Au5Rb (P6/mmm), r2SCAN-optimized geometry | HSE06 | specific Sharvin conductance, (0001) plane 0.442 ×10¹⁵ S/m² | specific Sharvin conductance, (10-10) plane 0.344 ×10¹⁵ S/m² | specific Sharvin conductance, (11-20) plane 0.347 ×10¹⁵ S/m² | specific Sharvin conductance, (10-11) plane 0.433 ×10¹⁵ S/m²
substitutional Al at the Ti site 5.1 Å below the Si/Ti-terminated Ti5Si3(0001) surface | rev-vdW-DF2 (remark: run without spin, though it may be magnetic) | h_Al above the clean-surface top atomic plane -5.13 Å | displacement Δr of Al from its nominal lattice site 0.06 Å | shortest Al–Si distance 2.60 Å | shortest Al–Ti distance 3.11 Å | partial charge on Al from Bader analysis 0.92 e | maximum host-atom displacement 0.12 Å
1-methoxy-2-methyl-2-propanol adsorbed on bare Cu(111), molecular adsorption, coverage 1.14 nm⁻² | r2SCAN+rVV10 | min. d(O–Cu), adsorbate O to surface Cu 2.18 Å | largest C-O bond length change, adsorbed minus free molecule 0.027 Å
(3 -2 5)//(-4 -1 5) asymmetric boundary (66°) in MnP-structured NiSi | r2SCAN (remark: a lower structure may exist; may depend on the cell's size) | excess volume per unit area 0.16 Å | min. Si-Si interatomic distance, d_min 2.38 Å | shortest silicon-nickel distance 2.20 Å | min. Ni-Ni interatomic distance, d_min 2.50 Å
dissociation of [Ge(C6H5O7)(OH)2(H2O)]⁻ into [Ge(C6H4O7)(OH)2(H2O)]²⁻ and H⁺ in water, ligand, in any protonation state: citrate | PBE0-D3(BJ)/SMD//B3LYP-D4 with 12 explicit outer waters (remark: the same calculation in ωB97M-V/SMD missed its lab check; the method's mean absolute error on like measurements is 2.2 log units) | pK_a at 25 °C 6.6
amorphous In-Zn oxide (In:Zn = 2:1), O atom (bonded to 3 In and 1 Zn; 3.63 Å from the defect) at interstitial H (charge -1; as a hydroxyl; nearest metals Zn at 2.2 Å, In at 2.6 Å, Zn at 2.9 Å, In at 3.1 Å and In at 3.1 Å) | HSE06 on r2SCAN geometries (remark: such values missed their lab check; a learned potential made the glass; the structure isn't a minimum in HSE06; it may ionize in a larger cell; metals trap two of the electrons, and in HSE06 such forms are almost never as stable as charge +1; includes a lasting rearrangement of the glass) | NQCC C_Q for ¹⁷O 0.66 MHz
a-InGaZnO (In:Ga:Zn = 5:1:6), Zn atom (bonded to 3 O; to 4 O without the defect; 3.39 Å from the defect) at an O vacancy holding one H (charge -1; as H on metal; the missing O was bonded to 1 In, 1 Ga and 2 Zn; nearest metals Zn at 1.9 Å, Ga at 1.9 Å, In at 2.2 Å, Zn at 2.3 Å and Zn at 3.4 Å) | LAK on r2SCAN geometries (remark: such values missed their lab check; a learned potential made the glass; it may ionize in a larger cell; metals trap two of the electrons, and in HSE06 such forms are almost never as stable as charge +1) | C_Q(⁶⁷Zn) 11.3 MHz
amorphous HfO2 surface bearing 6.7 OH groups per nm², trimethylgallium adsorbed, 1.19 nm² surface unit cell | transition-state theory on HSE06-D3(BJ)//r2SCAN+rVV10 (remark: not checked against measurements; one patch of a glass that a learned potential made) | Arrhenius activation energy of molecular desorption at 250 °C 1.13 eV | log10 of the first-order rate constant for molecular desorption in s⁻¹ at 150 °C 4.5 | log10 of the first-order rate constant for molecular desorption in s⁻¹ at 250 °C 7.1 | log10 of the first-order rate constant for molecular desorption in s⁻¹ at 350 °C 8.9 | log10 of the first-order rate constant for molecular desorption in s⁻¹ at 450 °C 10.1